DFT results

## monoclinic Sr2Rh2Ga3 in #12
r2SCAN meta-GGA results
permittivity at 633 nm (ε1): -0.58
permittivity at 633 nm (ε2): 11